DFT results

Formula; System; Functional; Remark; +1/-1 trap level above the In₀.₅Ga₀.₅As valence band edge [eV]
interstitial H near the interface of Al2O3 on As-terminated In0.5Ga0.5As(001); 1.6 Å into the In0.5Ga0.5As from interface 2, the lower As-terminated (001) face of In0.5Ga0.5As against Al2O3, bonded to 1 As at charge +1, bonded to 1 As at charge -1; HISS; "one site in one model; its depth differs with its charge; the same calculation in HSE06 missed its lab check"; 0.69